Simulation summary

| compound | case | method | remark | result |
|---|---|---|---|---|
| one Kr atom on free-standing monolayer h-BN with a six-atom hole (one ring) whose 6 rim atoms each carry one H | transition-state structure for through-plane transport | r2SCAN+rVV10 | - | distance along the surface normal from the sheet mid-plane 0.18 Å; distance to the defect center projected onto the sheet plane 0.04 Å; q_Bader(Kr) 0.02 e; nearest-neighbor distance from guest Kr to sheet H 2.24 Å; nearest-neighbor distance from guest Kr to sheet B 3.12 Å; pore widening, taken as the average in-plane shift of the nearest atoms away from the guest 0.20 Å |
| single Cu atom on unsupported 1H-phase MoS2 monolayer with a pore left by removing one Mo and its full shell of six S | relaxed adsorption geometry | r2SCAN+rVV10 | this method missed its lab check | atom–sheet distance, measured from the sheet's mid-plane 0.00 Å |
| isolated In atom on a suspended pristine 1T-SnS2 monolayer | activated state for permeation through the membrane | r2SCAN+rVV10 | - | atom–sheet distance, measured from the sheet's mid-plane 1.38 Å; q_Bader(In) 1.30 e; μ_In (Hirshfeld) 0.00 Bohr magnetons; total spin moment M_tot 1 Bohr magnetons; r_min(In–S) 2.37 Å; distortion energy of the sheet 6.56 eV |
| one Li atom on free-standing graphene with a single C vacancy, at 2% biaxial tension | at the transition state for passing through | r2SCAN+rVV10 | - | atom–sheet distance, measured from the sheet's mid-plane 0.07 Å; q_Bader(Li) 0.83 e; μ_Li (Hirshfeld) 0.16 Bohr magnetons; total spin moment M_tot 3 Bohr magnetons; r_min(Li–C) 1.69 Å; distortion energy of the sheet 0.98 eV |
| Ru adatom on free-standing 1H-MoS2 monolayer with a Mo monovacancy | activated state for permeation through the membrane | r2SCAN+rVV10 | - | atom–sheet distance, measured from the sheet's mid-plane 2.00 Å; q_Bader(Ru) 0.61 e; μ_Ru (Hirshfeld) 1.09 Bohr magnetons; total spin moment M_tot 2 Bohr magnetons; r_min(Ru–S) 2.17 Å; distortion energy of the sheet 0.51 eV |
| single Sb atom on free-standing graphene with a divacancy, 4 rim atoms replaced by N and O in turn | relaxed adsorption geometry | r2SCAN+rVV10 | this method missed its lab check | atom–sheet distance, measured from the sheet's mid-plane 0.94 Å |
| single Hf adatom on substrate-free graphene with a Stone-Wales defect | activated state for permeation through the membrane | r2SCAN+rVV10 | - | atom–sheet distance, measured from the sheet's mid-plane 0.05 Å; q_Bader(Hf) 2.15 e; μ_Hf (Hirshfeld) 0.00 Bohr magnetons; total spin moment M_tot 0 Bohr magnetons; r_min(Hf–C) 2.04 Å; distortion energy of the sheet 10.86 eV |
| one Au atom on free-standing monolayer 1H-WS2 with two neighbouring empty S columns | where it lands | r2SCAN+rVV10 | this method missed its lab check | atom–sheet distance, measured from the sheet's mid-plane 2.08 Å |
| one Ni atom on free-standing pristine monolayer 1H-WSe2, at 4% biaxial tension | where it lands | r2SCAN+rVV10 | this method missed its lab check | atom–sheet distance, measured from the sheet's mid-plane 0.81 Å |
| In adatom on free-standing 1H-TaS2 monolayer with a Ta monovacancy | at the site of strongest binding | rev-vdW-DF2 | - | atom–sheet distance, measured from the sheet's mid-plane 0.01 Å; q_Bader(In) 1.10 e; μ_In (Hirshfeld) 0.00 Bohr magnetons; total spin moment M_tot 0 Bohr magnetons; r_min(In–S) 2.64 Å; r_min(In–Ta) 3.36 Å |
| Co adatom on a free-standing 1T-TiS2 monolayer with a nearest-neighbour S divacancy across the layer, one vacancy in the top and one in the bottom face | activated state for permeation through the membrane | r2SCAN+rVV10 | - | atom–sheet distance, measured from the sheet's mid-plane 1.12 Å; q_Bader(Co) 0.36 e; r_min(Co–S) 2.20 Å; r_min(Co–Ti) 2.57 Å; distortion energy of the sheet 0.44 eV |
| one Zr atom on freestanding single-layer h-BN with an isolated B monovacancy | activated state for permeation through the membrane | r2SCAN+rVV10 | - | atom–sheet distance, measured from the sheet's mid-plane 0.08 Å; q_Bader(Zr) 1.85 e; μ_Zr (Hirshfeld) 0.77 Bohr magnetons; total spin moment M_tot 1 Bohr magnetons; r_min(Zr–N) 1.96 Å; r_min(Zr–B) 2.63 Å |
| single Ag atom on freestanding graphene with a four-atom vacancy (one C atom and its three neighbours missing) | activated state for permeation through the membrane | r2SCAN+rVV10 | - | atom–sheet distance, measured from the sheet's mid-plane 1.34 Å; q_Bader(Ag) 0.63 e; μ_Ag (Hirshfeld) 0.00 Bohr magnetons; total spin moment M_tot 0 Bohr magnetons; r_min(Ag–C) 2.23 Å; distortion energy of the sheet 0.42 eV |
| single Mo atom on free-standing graphene with a single C vacancy (biaxial tension, 2%) | activated state for permeation through the membrane | r2SCAN+rVV10 | - | atom–sheet distance, measured from the sheet's mid-plane 0.00 Å; q_Bader(Mo) 1.39 e; μ_Mo (Hirshfeld) 1.34 Bohr magnetons; total spin moment M_tot 2 Bohr magnetons; r_min(Mo–C) 1.83 Å; distortion energy of the sheet 2.19 eV |
| one Ga atom on free-standing single-layer h-BN with a tetravacancy (one N and its three neighbours) where O replaces each of the 6 rim atoms | activated state for permeation through the membrane | r2SCAN+rVV10 | - | atom–sheet distance, measured from the sheet's mid-plane 0.00 Å; q_Bader(Ga) 0.09 e; μ_Ga (Hirshfeld) 0.73 Bohr magnetons; total spin moment M_tot 1 Bohr magnetons; r_min(Ga–O) 2.58 Å; r_min(Ga–B) 2.96 Å |
| one chromium atom on free-standing graphene with a six-atom hole (one ring) whose 6 rim atoms are replaced by nitrogen | relaxed adsorption geometry | r2SCAN+rVV10 | this method missed its lab check | atom–sheet distance, measured from the sheet's mid-plane 0.00 Å |
| isolated Ti atom on a suspended pristine 1T-PtSe2 monolayer | relaxed adsorption geometry | r2SCAN+rVV10 | this method missed its lab check | atom–sheet distance, measured from the sheet's mid-plane 1.15 Å |
| single Cu atom on free-standing graphene with a divacancy, 4 rim atoms replaced by N and O in turn | activated state for permeation through the membrane | r2SCAN+rVV10 | - | atom–sheet distance, measured from the sheet's mid-plane 0.00 Å; q_Bader(Cu) 0.79 e; μ_Cu (Hirshfeld) 0.00 Bohr magnetons; total spin moment M_tot 0 Bohr magnetons; r_min(Cu–N) 1.88 Å; r_min(Cu–O) 2.05 Å |
| one Rh adatom on 2% biaxially tensile-strained free-standing monolayer 1H-MoS2 with two S vacancies, one on each face, as near as they can be | activated state for permeation through the membrane | r2SCAN+rVV10 | - | atom–sheet distance, measured from the sheet's mid-plane 0.00 Å; q_Bader(Rh) -0.61 e; μ_Rh (Hirshfeld) 0.06 Bohr magnetons; total spin moment M_tot 1 Bohr magnetons; r_min(Rh–Mo) 2.29 Å; distortion energy of the sheet 2.86 eV |
| one Fe atom on free-standing 1L 1H-MoS2 with a 21.8°-misoriented 5-7 tilt boundary with S-S bonds | activated state for permeation through the membrane | r2SCAN+rVV10 | - | atom–sheet distance, measured from the sheet's mid-plane 0.78 Å; q_Bader(Fe) 0.75 e; μ_Fe (Hirshfeld) 2.73 Bohr magnetons; total spin moment M_tot 4 Bohr magnetons; r_min(Fe–S) 2.20 Å; r_min(Fe–Mo) 2.61 Å |
| Bi adatom on a free-standing 1T-TiS2 monolayer with a nearest-neighbour S divacancy across the layer, one vacancy in the top and one in the bottom face | activated state for permeation through the membrane | r2SCAN+rVV10 | - | atom–sheet distance, measured from the sheet's mid-plane 0.65 Å; q_Bader(Bi) -0.11 e; μ_Bi (Hirshfeld) 0.01 Bohr magnetons; total spin moment M_tot 1.02 Bohr magnetons; r_min(Bi–S) 2.63 Å; r_min(Bi–Ti) 2.67 Å |
| one Ir atom on free-standing pristine monolayer GaSe | at the transition state for passing through | r2SCAN+rVV10 | - | atom–sheet distance, measured from the sheet's mid-plane 3.87 Å; q_Bader(Ir) -0.05 e; μ_Ir (Hirshfeld) 0.85 Bohr magnetons; total spin moment M_tot 1 Bohr magnetons; r_min(Ir–Se) 2.42 Å; distortion energy of the sheet 0.39 eV |
| single Co atom on free-standing graphene with a single C vacancy (biaxial tension, 2%) | activated state for permeation through the membrane | r2SCAN+rVV10 | - | atom–sheet distance, measured from the sheet's mid-plane 0.00 Å; q_Bader(Co) 0.52 e; μ_Co (Hirshfeld) 0.00 Bohr magnetons; total spin moment M_tot 0 Bohr magnetons; r_min(Co–C) 1.68 Å; distortion energy of the sheet 0.49 eV |
| single Ca atom on free-standing graphene with a three-atom vacancy | relaxed adsorption geometry | r2SCAN+rVV10 | this method missed its lab check | atom–sheet distance, measured from the sheet's mid-plane 1.51 Å |
| single Na atom on unsupported graphene with one V_C point defect | relaxed adsorption geometry | r2SCAN+rVV10 | this method missed its lab check | atom–sheet distance, measured from the sheet's mid-plane 2.16 Å |
| one Cs atom on free-standing graphene with a trivacancy | at the transition state for passing through | r2SCAN+rVV10 | - | atom–sheet distance, measured from the sheet's mid-plane 0.58 Å; q_Bader(Cs) 1.00 e; μ_Cs (Hirshfeld) 0.00 Bohr magnetons; total spin moment M_tot 1 Bohr magnetons; r_min(Cs–C) 2.27 Å; distortion energy of the sheet 3.21 eV |
| single Sb adatom on a free-standing pristine 1H-WSe2 monolayer | relaxed adsorption geometry | r2SCAN+rVV10 | this method missed its lab check | atom–sheet distance, measured from the sheet's mid-plane 4.81 Å |
| one Mo atom on free-standing monolayer 1H-MoSe2 with a vacancy of one Mo and all its six Se neighbours | where it lands | r2SCAN+rVV10 | this method missed its lab check | atom–sheet distance, measured from the sheet's mid-plane 0.50 Å |
| one argon atom on suspended defect-free monolayer 1H-MoS2 | transition-state structure for through-plane transport | r2SCAN+rVV10 | - | distance along the surface normal from the sheet mid-plane 0.01 Å; q_Bader(Ar) -0.13 e; nearest-neighbor distance from guest Ar to sheet Mo 2.24 Å; pore widening, taken as the average in-plane shift of the nearest atoms away from the guest 0.40 Å; maximum displacement of the membrane atoms 0.40 Å; strain energy of the sheet 5.33 eV |
| one W atom on free-standing monolayer 1H-NbS2 with two S vacancies, one in each face and as close as they can be | at the transition state for passing through | rev-vdW-DF2 | - | atom–sheet distance, measured from the sheet's mid-plane 0.05 Å; q_Bader(W) 0.32 e; μ_W (Hirshfeld) 0.00 Bohr magnetons; total spin moment M_tot 0 Bohr magnetons; r_min(W–S) 2.41 Å; r_min(W–Nb) 2.49 Å |
| isolated N atom on a free-standing pristine graphene sheet | transition-state structure for through-plane transport | r2SCAN+rVV10 | bonds of the sheet break open | distance along the surface normal from the sheet mid-plane 0.00 Å; q_Bader(N) -1.58 e; magnetic moment in the PAW sphere of N 0.15 μB; nearest-neighbor distance from guest N to sheet C 1.23 Å; maximum displacement of the membrane atoms 0.75 Å; strain energy of the sheet 8.22 eV |
| Mg adatom on a free-standing 1T-PtSe2 monolayer with a nearest-neighbour Se divacancy across the layer, one vacancy in the top and one in the bottom face | relaxed adsorption geometry | r2SCAN+rVV10 | this method missed its lab check | atom–sheet distance, measured from the sheet's mid-plane 1.35 Å |